At the r2SCAN level, Pt₂Zr₄O (space group Fd3̄m) shows a D_calc of 10.41 g/cm^3, an energy above the lowest-energy combination of other phases of 12 meV per atom, a cohesive energy of the solid of 6.82 eV per atom and a DOS at E_F of 0.81 per eV per atom.
At the r2SCAN level, Al₄Cu₈Er (space group I4/mmm) shows a D_calc of 7.33 g/cm^3, an energy above the lowest-energy combination of other phases of 30 meV per atom and a DOS at E_F of 0.39 per eV per atom.
According to r2SCAN, NbScB₃ (space group Cmcm) has a D_calc of 5.38 g/cm^3, an energy above the lowest-energy combination of other phases of 26 meV per atom, a cohesive energy of the solid of 6.67 eV per atom and a DOS at E_F of 0.29 per eV per atom.
According to r2SCAN, ReSc₃Si₃ (space group Pnma) has a D_calc of 5.58 g/cm^3, an energy above the lowest-energy combination of other phases of 10 meV per atom, a cohesive energy of the solid of 5.59 eV per atom and a DOS at E_F of 0.32 per eV per atom.
At the r2SCAN+rVV10 level, Li2BaMg2Si2 (space group R-3m) shows a D_calc of 2.72 g/cm^3, an energy above the lowest-energy combination of other phases of -5 meV per atom, a cohesive energy of the solid of 3.05 eV per atom and a DOS at E_F of 0.07 per eV per atom.
According to r2SCAN, La4Ti5Te3O24 (space group P1) has a D_calc of 5.39 g/cm^3, an energy above the lowest-energy combination of other phases of 7 meV per atom and a cohesive energy of the solid of 6.01 eV per atom.
At the r2SCAN level, Al₂Au₂Na (space group P4/nmm) shows a D_calc of 7.79 g/cm^3, an energy above the lowest-energy combination of other phases of 39 meV per atom, a cohesive energy of the solid of 3.43 eV per atom and a DOS at E_F of 0.31 per eV per atom.
According to r2SCAN, Ni₄TbAs₂ (space group P4₂/mnm) has a D_calc of 9.28 g/cm^3, an energy above the lowest-energy combination of other phases of 9 meV per atom and a DOS at E_F of 0.73 per eV per atom.
At the r2SCAN+rVV10 level, V3CAs (space group Cmcm) shows a D_calc of 6.70 g/cm^3, an energy above the lowest-energy combination of other phases of 19 meV per atom, a cohesive energy of the solid of 5.74 eV per atom and a DOS at E_F of 0.65 per eV per atom.
At the r2SCAN+rVV10 level, ordered Ga₀.₅Al₀.₅N (space group Pna2₁) shows a D_calc of 4.78 g/cm^3, an energy above the lowest-energy combination of other phases of 2 meV per atom and a cohesive energy of the solid of 5.29 eV per atom.
According to r2SCAN+rVV10, SnMgCuAgTe₄ (space group I4̄) has a D_calc of 5.49 g/cm^3, an energy above the lowest-energy combination of other phases of 34 meV per atom and a cohesive energy of the solid of 3.17 eV per atom.
At the r2SCAN+rVV10 level, Ca2LaN (space group P4/nmm) shows a D_calc of 3.35 g/cm^3, an energy above the lowest-energy combination of other phases of 39 meV per atom, a cohesive energy of the solid of 4.12 eV per atom and a DOS at E_F of 0.58 per eV per atom.
At the r2SCAN+rVV10 level, TaAg₃S₄ (space group P4̄3m) shows a D_calc of 4.83 g/cm^3, an energy above the lowest-energy combination of other phases of 34 meV per atom and a cohesive energy of the solid of 4.28 eV per atom.
According to r2SCAN, ZrHfC (space group Imma) has a D_calc of 9.20 g/cm^3, an energy above the lowest-energy combination of other phases of 11 meV per atom, a cohesive energy of the solid of 7.31 eV per atom and a DOS at E_F of 0.31 per eV per atom.
At the r2SCAN level, W₃B₂ (space group I4₁/amd) shows a D_calc of 16.59 g/cm^3, an energy above the lowest-energy combination of other phases of 28 meV per atom, a cohesive energy of the solid of 7.54 eV per atom and a DOS at E_F of 0.46 per eV per atom.
At the r2SCAN level, MnCaO₃ (space group R3̄) shows a D_calc of 4.14 g/cm^3, an energy above the lowest-energy combination of other phases of 56 meV per atom and a cohesive energy of the solid of 5.34 eV per atom.
According to r2SCANh, Zn₇Mg₄₀GeN₃₂ (space group Imm2) has a D_calc of 3.33 g/cm^3 and an energy above the lowest-energy combination of other phases of 143 meV per atom.
At the r2SCAN+rVV10 level, Rb4SiS4 (space group P42/nmc) shows a D_calc of 2.97 g/cm^3, an energy above the lowest-energy combination of other phases of 20 meV per atom and a cohesive energy of the solid of 3.63 eV per atom.
At the r2SCAN level, Rh₂GeAs (space group Pmc2₁) shows a D_calc of 9.57 g/cm^3, an energy above the lowest-energy combination of other phases of -24 meV per atom, a cohesive energy of the solid of 5.01 eV per atom and a DOS at E_F of 0.16 per eV per atom.
At the r2SCAN+rVV10 level, HgSr₂Li (space group Amm2) shows a D_calc of 4.59 g/cm^3, an energy above the lowest-energy combination of other phases of 12 meV per atom, a cohesive energy of the solid of 1.86 eV per atom and a DOS at E_F of 0.70 per eV per atom.
According to r2SCAN, Cu₂CoSc₈ (space group C2/m) has a D_calc of 4.12 g/cm^3, an energy above the lowest-energy combination of other phases of 2 meV per atom, a cohesive energy of the solid of 4.23 eV per atom and a DOS at E_F of 0.53 per eV per atom.
At the r2SCANh level, MoBa₁₂Na₁₅As₁₆ (space group P1) shows a D_calc of 4.29 g/cm^3 and an energy above the lowest-energy combination of other phases of 48 meV per atom.
According to r2SCAN+U, TiFe₃Na₃O₈ (space group P2/m) has a D_calc of 4.04 g/cm^3 and an energy above the lowest-energy combination of other phases of 27 meV per atom.
At the r2SCAN+U level, NiNa₂SiO₄ (space group Pc) shows a D_calc of 3.25 g/cm^3 and an energy above the lowest-energy combination of other phases of 69 meV per atom.
According to r2SCAN, BiO₂ (space group C2/c) has a D_calc of 9.34 g/cm^3, an energy above the lowest-energy combination of other phases of -1 meV per atom and a cohesive energy of the solid of 3.75 eV per atom.
At the r2SCAN+rVV10 level, EuI3 (space group Cmcm) shows a D_calc of 5.85 g/cm^3, an energy above the lowest-energy combination of other phases of 27 meV per atom, a cohesive energy of the solid of 3.10 eV per atom and a DOS at E_F of 1.14 per eV per atom.
According to r2SCAN, SnPtY (space group P6̄2m) has a D_calc of 10.30 g/cm^3, an energy above the lowest-energy combination of other phases of -154 meV per atom, a cohesive energy of the solid of 5.54 eV per atom and a DOS at E_F of 0.30 per eV per atom.
At the optB86b-vdW level, YTiSi (space group P4/nmm) shows a D_calc of 4.50 g/cm^3 and a DOS at E_F of 1.03 per eV per atom.
At the r2SCAN level, V₁₅Si₈O₅₆As (space group R3) shows a D_calc of 3.04 g/cm^3, an energy above the lowest-energy combination of other phases of 62 meV per atom and a cohesive energy of the solid of 5.89 eV per atom.
According to vdW-DF3-opt2, AsTeSe₂ (space group P1) has a D_calc of 5.12 g/cm^3 and an energy above the lowest-energy combination of other phases of 99 meV per atom.
At the r2SCAN level, RuSeS (space group P2₁3) shows a D_calc of 7.21 g/cm^3, an energy above the lowest-energy combination of other phases of 18 meV per atom and a cohesive energy of the solid of 4.51 eV per atom.
According to r2SCAN, Hf₂₀BC₄N₁₅ (space group R3m) (no spin) has a D_calc of 13.40 g/cm^3, a cohesive energy of the solid of 7.60 eV per atom and a DOS at E_F of 0.263 per eV per atom.